Within LDA, CsCaLaI6 in P312 (remark: doubtful: it relaxed to a cell whose proportions differ from the given one's by over 8%) is found to have an enthalpy of formation of -1.9 eV per atom.
YLuSi2O7 in C2 was studied in LDA, where its effective mass of electrons equals 0.50 m_e.
Within LDA, trigonal GaIn₂Na₃O₆ in No. 162 (+1% uniaxial strain along [0001]) is found to have a theoretical energy band gap of 2.1 eV.
Within GGA-PBEsol, ReFeB2 in Amm2 is found to have a lowest q = 0 optical phonon frequency ν_opt (minus sign if imaginary) of 156.8 1/cm.
Within r²SCAN+D3(BJ), orthorhombic CO₂ in No. 62 (at 3 GPa) (remark: doubtful) is found to have a lowest q = 0 optical phonon frequency ν_opt (minus sign if imaginary) of 61.79 1/cm.
MoCo in P4/mmm was studied in SOGGA, where its DOS within ~0.4 eV of EF equals 0.798 states/eV per atom.
Within v2-sregTM, orthorhombic Al₃Rh₅ in No. 65 is found to have a DOS within ~0.2 eV of EF of 0.552 states/eV per atom.
Mg3ZnO4 in Pmm2 (+3% biaxial strain in the (001) plane) was studied in GGA-PBEsol, where its volume per atom equals 11 Å^3/atom.
Within vdW-DF-cx, orthorhombic C₃GeMo₃Sn in No. 38 is found to have a DOS within ~0.2 eV of EF of 0.388 states/eV per atom.
Within LDA, Nb2Ta in C2/m (+0.5% uniaxial strain along [100]) is found to have a DOS within ~0.2 eV of EF of 1.381 states/eV per atom, a mean Fermi speed of 4.841 10⁵ m/s, a total energy per atom referenced to zero strain of 0.075 meV per atom and a σ (uniaxial, tension positive) of 0.482 GPa.
Within r²SCAN+SOC, V3ZnCu in I4mm is found to have an enthalpy of formation of 0.0 eV per atom.
Within mBEEF, Ba3GeO5 in P-43m is found to have an effective mass of electrons of 0.45 m_e.